Computed values

| formula | symmetry | functional | NN Cu–Br separation [Å] | NN Tl–Br separation [Å] | NN Cs–Br separation [Å] |
|---|---|---|---|---|---|
| CsTl2CuBr5 | I4/mcm | r2SCAN+rVV10 | 2.39 | 3.20 | 3.70 |